Calculated properties

* thermal ALD of MoSi2 on Mo/Si-terminated tetragonal MoSi2(110) from Mo(PF3)6, then SiH3Cl, doses: 10 Pa for 2 s then 100 Pa for 10 s, with 5 s purges: a mean-field microkinetic model on optB88-vdW//rev-vdW-DF2 (worse than guessing on published processes) (remark: this model missed its lab check; no growth of MoSi2; that may be false, as this functional puts deposition too far uphill) net Mo GPC at 400 °C 0.00 atoms/nm², net Si GPC at 400 °C 0.00 atoms/nm²